Calculated properties

Calculations on PdHfSi (#62) with PET-OMAD-S (machine-learned potential) yield a VRH shear modulus G of 90.00 GPa, a Young's modulus E in the Hill approximation of 228.5 GPa, a Voigt-Reuss-Hill Poisson ratio ν_VRH of 0.270, a polycrystalline longitudinal sound velocity of 5.096 km s⁻¹, a polycrystalline transverse sound velocity of 2.862 km s⁻¹ and an elastic-constant Debye temperature TD of 378.1 K.

With GW (G₀W₀@PBEsol), we obtain for In7NP6 (#119) a calculated bandgap of 0.61 eV.

Calculations on Hg2Cd4Se4TeS (#8) with HSE12 yield a calculated direct band gap of 0.956 eV.

Calculations on Sc2SbAsO6 (#160) (+1.6% biaxial strain in the (10-10) plane) with PET-OMat-S+D3(BJ) (machine-learned potential) (remark: without LO-TO splitting) yield a highest phonon wavenumber at q = 0 (without LO–TO splitting) of 732 cm-1.